compound; case; method; remark; result
one H atom on free-standing monolayer 1H-MoS2 with O in place of one S of the upper face; at the transition state for passing through; r2SCAN+rVV10; -; "out-of-plane height above the sheet mid-plane 1.20 Å; QTAIM charge of H -0.03 e; μ_H (PAW sphere) 0.00 Bohr magnetons; shortest guest–sheet H–S distance 1.44 Å; shortest guest–sheet H–Mo distance 2.01 Å; largest atomic shift in the 2D host lattice 0.21 Å"
single Sn atom on a suspended 1T-PtSe2 monolayer containing a single Pt vacancy; at its most stable site; r2SCAN+rVV10; "the atom pulls one of the sheet's from its place; a much deeper state that heals the lattice may be missing; at its deepest site the atom has taken the place of one Se, which it pushed off; a lower state that displaces an atom of the sheet isn't counted"; "out-of-plane position relative to the sheet center plane -0.67 Å; QTAIM charge of Sn 1.04 e; Sn magnetic moment (Hirshfeld) 0.00 Bohr magnetons; total magnetisation 0.0 Bohr magnetons; shortest Sn-Se distance 2.69 Å; shortest Sn-Pt distance 2.86 Å"
single Nb atom on Se-deficient freestanding monolayer GaSe, one Se atom removed from the top surface; at its most stable site; r2SCAN+rVV10; -; "out-of-plane position relative to the sheet center plane 0.13 Å; QTAIM charge of Nb 0.77 e; Nb magnetic moment (Hirshfeld) 0.62 Bohr magnetons; total magnetisation 1 Bohr magnetons; shortest Nb-Ga distance 2.52 Å; shortest Nb-Se distance 2.80 Å"